DFT results

Crystal, Space group, System, Theory, Remark, Result
MgNiZnGe, F-43m, -, r2SCAN, -, enthalpy of formation 0.03 eV/atom
ordered K1.5Na0.5Pb2O3, R3, -, r2SCAN, -, density ρ 6.16 g/cc; signed distance to the hull of all other phases (positive above) 16 meV per atom; cohesive energy per atom 3.68 eV/atom
LaAcAl2O6, Fm-3m, "temperature: 300, grain: 20", Boltzmann equation in r2SCAN, -, "direction-averaged lattice contribution to the thermal conductivity at 300 K from Boltzmann transport theory at the r2SCAN level 9.37 W/m·K; lattice thermal conductivity along the least conductive direction at 300 K (BTE, r2SCAN) 9.37 W/m·K; ratio of largest to smallest principal lattice thermal conductivity at 300 K from the phonon Boltzmann equation at the r²SCAN level 1.00; mean fractional phonon linewidth at T = 300 K from r²SCAN Boltzmann transport calculations 2.1 %; relative coherence contribution to the lattice thermal conductivity at 300 K (BTE, r2SCAN) 7 %; lattice thermal conductivity κ_L at 300 K with 20 nm grains (r2SCAN) 6.4 W/m·K"
NaLi2Sb, Fm-3m, -, r2SCAN, without LO-TO splitting, highest phonon wavenumber at q = 0 (without LO–TO splitting) 300 cm-1
lithium hexatitanate, C2/m, -, HSE06, without LO-TO splitting, highest phonon wavenumber at q = 0 (without LO–TO splitting) 958 cm-1
ordered CsBr0.5Cl2.5, P21/c, -, HSE06, -, enthalpy of formation -1.12 eV/atom
SrS3O10, P1, -, "r2SCAN, of the electrons alone, at long wavelengths", -, birefringence 0.079; refraction index 1.525
Ga3IrTeS2, Cm, -, r2SCAN+rVV10, -, min. optical phonon freq. (Γ point) 95 cm-1; highest phonon frequency at Γ with the non-analytical term correction 364 cm-1